Crystal; Symmetry; Theory; Magnetic moment [μB per atom]
PtTe; R-3m; rev-vdW-DF2; 0.0
CsVTeO5; P21/c; r2SCAN+rVV10; 0.0
AgF₆FeRb₂; Fm-3m, No. 225; r2SCAN+U; 0.0
Au₃La₃Sb₄; I-43d, No. 220; r²SCAN; 0.0
C₈Lu₃Nb₆; P-31m, No. 162; r²SCAN; 0.0
C₂ClSc₃; P-3m1, No. 164; r2SCAN+rVV10; 0.0
Ba₂P₂SbTa; Pnma, No. 62; r2SCAN+rVV10; 0.0
C₃MoV₃; I-43m, No. 217; r²SCAN; 0.0